DFT results

crystal, case, method, remark, Ea from the adsorbed reactant [eV], reverse activation barrier from the separately adsorbed products [eV]
the reaction CH3OH* → CH2OH* + H* on Mo(110) precovered with 2.3 acac per nm², "1.75 nm² cell, acac: acetylacetonate", rev-vdW-DF2, "this method missed its lab check on clean surfaces' barriers; the layer has a lower arrangement that the search missed; the barrier may be too high, as the path starts above the reactants' lowest state", 1.12, 1.24